compound  symmetry  system  method  remark  result
dipalladium silicide  #189  Nb_i defect  RPBE on r2SCAN geometries  not checked against measurements; a lower, disordered structure isn't counted  solution energy (against bulk Nb) 1.25 eV
molybdenum hemicarbide  #60  Si_C defect  optB86b-vdW on r2SCAN geometries  not checked against measurements  solution energy (against bulk Si and diamond) 3.22 eV
molybdenum monocarbide  #187  Os_C defect  optB86b-vdW on r2SCAN geometries  not checked against measurements  solution energy (against bulk Os and diamond) 7.41 eV
titanium disilicide  #70  Re_i defect  PBEsol on r2SCAN geometries  not checked against measurements; it pushes an atom of Ti off its site  solution energy (against bulk Re) 3.10 eV